rev-vdW-DF2 run on Ru(acac)2(CO)2 adsorbed on Ru(10-15) precovered with 5.9 Al per nm², 1.69 nm² cell, acac: acetylacetonate (remark: this method missed its lab check on clean surfaces) finished: adsorption energy (negative if bound) = -4.54 eV
rev-vdW-DF2 run on O2(ads) on Rh(211) with an initial acetylacetonate coverage of 1.7 per nm², 1.78 nm² cell, acac: acetylacetonate (remark: this method missed its lab check on clean surfaces; an adsorbed state may be short-lived) finished: adsorption energy (negative if bound) = -2.26 eV